Computed values

Crystal  Symmetry  Theory  Incompressibility [GPa]
DyRu4B4  I41/acd  r2SCAN  259
La4AgAu3  Pm  r2SCAN  66
La2Mg3Co2Al  Cm  r2SCAN  53
MgMnSe2  R3m  r2SCAN+rVV10  53
V4Mn3Fe  Pmmm  r2SCAN  98
AlVO3  P1  r2SCAN+U  167
Sr2Ir4GaSi3  P-4m2  r2SCAN  149
Pb2MnReO6  I4mm  r2SCAN+U  75
AuSe2O5  C2/c  r2SCAN+rVV10  28
BaAgCuF6  P312  r2SCAN  55
Ag2TeS3  Cc  r2SCAN  30
LaYTeSe  R3m  r2SCAN+rVV10  70